{"compound": "SrPt(PO4)2", "space_group": "C2/m", "method": "r²SCAN", "G [GPa]": 44.3, "elastic modulus [GPa]": 112, "Poisson's ratio ν": 0.27, "mass density [g/cc]": 5.14, "bulk modulus [GPa]": 70.6, "universal elastic anisotropy index": 1.3}